Calculated properties

compound & symmetry & system & functional & remark & result \\
\hline
4H-carborundum & No. 186 & Cu-for-Si substitution, 4H polytype, charge 0, spin 3/2, on the hexagonal site of Si, about C3v symmetry, nucleus: C with 4 Si at 1.88 to 1.89 Å, 4.75 Å from the atom with the most spin, mean of 3 alike & HSE & - & ¹³C isotropic hyperfine parameter a_iso 3.96 MHz; dipolar part of the ¹³C hyperfine interaction, (A∥ − A_iso)/2 1.24 MHz; net spin within the atom's Voronoi cell 0.032 electrons; s-projected spin magnetization within the atom's PAW sphere 0.002 electrons; p-orbital spin population in the atom's PAW sphere 0.018 electrons \\
cubic diamond (carbon) & - & N interstitial, charge 0, spin 1/2, about C2v symmetry, nucleus: C with 4 C at 1.52 to 1.55 Å, 2.47 Å from the atom with the most spin, mean of 2 alike & r²SCAN on HSE06 geometries & in a test radical the isotropic part was over 25% off the all-electron value & ¹³C isotropic hyperfine parameter a_iso 10.1 MHz; dipolar part of the ¹³C hyperfine interaction, (A∥ − A_iso)/2 1.17 MHz \\